Calculations on Zn2Mg3S4Se (R3m, rhombohedral) with PBEsol yield an E_form of -1.11 eV atom⁻¹. With HSE06, we obtain for Cd6HgTe7 (R3m, rhombohedral) (remark: doubtful: it includes the strain energy of another functional's geometry) an E_form of -0.54 eV atom⁻¹.